crystal, space group, system, theory, calculated band gap [eV]
ZnMgTe₂, #31, -, DD-RSH-CAM, 3.0
ZnRh₄Sc₂Ge, #12, -, HSE06 hybrid DFT, 0.0
Y₂SrF₈, #12, -, DD-PBE0, 11.9
Pt2Ag, P21/m, "(100) surface, 8.1 Å film", HSE06 hybrid DFT, 0.0